Simulation summary

Calculations on the (112̄0) Ag1 Al1 surface in #166 (film 10.2 angstroms in thickness) with DFT (PBEsol) yield a mean distance to the nearest neighbour of 2.721 Å, a distance between the film's outermost nuclei of 8.631 Å and a shortest distance between two atoms of 2.687 Å. Calculations on the point defect Oᵢ⁰ in Ag3 Cu1 I4 in #215 (supercell of 32 atoms) with vdW-DF-C09 yield a computed widest gap near the Fermi level of 1.019 eV and a computed gap between filled and empty levels of 1.019 eV. With DFT (PBE), we obtain for Mo1 N2 Ti1 in #156 an energy of formation of -0.96 eV/atom. Calculations on the point defect P_O (site 2 of 2) in Fe₂TeO₆ (iron tellurate) in #136 (8.33% P doping) with DFT (PBEsol) (remark: doubtful) yield a net spin moment of the cell of 9.265 μB and a largest spin moment on one atom of 2.886 μB.